First-principles data

ZrPd6Au5 in Cmmm, (010) surface | DFT-r2SCAN | surface formation energy 1.26 J/m^2
tetragonal AgCuAl₂Te₄(101) in I4̄ | DFT-r2SCAN | surface formation energy 0.36 J/m^2